compound, space group, system, theory, remark, result
In3AsP2, Imm2, "wavelength: 670, thickness: 2000, diameter: 20, bias: 3, gap: HSE06, bands: semilocal, hole mobility: 500", a device simulation on DFT inputs, with an input set by hand, mobility of holes in the photodiode 500.0 cm²/(V s)
Cu2In2S3Te, C2, -, "r2SCAN with independent particles and HSE06's gap, at long wavelengths", -, long-wave birefringence by independent particles 0.056; long-wave refractive index by independent particles 2.90